Computed values

Formula & Symmetry & Theory & Result \\
\hline
V$_3$Cl$_8$ & C2/m & r2SCAN+U+rVV10 & NN V–Cl separation 2.35 angstrom \\
Fe$_3$Al$_2$Ge$_3$ & P$\bar{1}$ & DFT-r2SCAN & NN Fe–Ge separation 2.32 angstrom; NN Fe–Al separation 2.39 angstrom \\
ZrFeIrGa & F-43m & DFT-r2SCAN & NN Fe–Ga separation 2.71 angstrom; NN Zr–Ir separation 2.71 angstrom \\
Y$_2$Fe$_3$Al & R$\bar{3}$m & DFT-r2SCAN & NN Fe–Al separation 2.65 angstrom; NN Y–Fe separation 3.10 angstrom \\
AgZn$_3$ & P6$_3$/mmc & DFT-r2SCAN & shortest Zn–Zn distance 2.71 angstrom; NN Ag–Zn separation 2.74 angstrom \\
pyrite-type OsSe$_2$ & - & DFT-r2SCAN & NN Os–Se separation 2.48 angstrom \\
PdZn$_5$ & P$\bar{6}$2m & DFT-r2SCAN & shortest Zn–Zn distance 2.66 angstrom; NN Pd–Zn separation 2.67 angstrom \\
CrB$_2$O$_4$ & C2/c & r2SCAN+U & NN B–O separation 1.43 angstrom; NN Cr–O separation 2.03 angstrom \\
Cs$_2$TlLuF$_6$ & Fm$\bar{3}$m & DFT-r2SCAN & NN Lu–F separation 2.13 angstrom; NN Tl–F separation 2.66 angstrom; NN Cs–F separation 3.39 angstrom \\
MgO & Ibam & DFT-r2SCAN & NN Mg–O separation 1.99 angstrom \\
LaAgIn$_6$ & P4/mmm & DFT-r2SCAN & shortest In–In distance 2.69 angstrom; NN Ag–In separation 2.88 angstrom; NN La–In separation 3.75 angstrom \\
Sc$_8$P$_3$NSe$_3$ & R$\bar{3}$m & DFT-r2SCAN & NN Sc–N separation 2.31 angstrom; NN Sc–P separation 2.55 angstrom; NN Sc–Se separation 2.74 angstrom \\